First-principles data

Ni2SbSn2 (P21/m) by PBEsol → atomic volume 18.5 Å^3/atom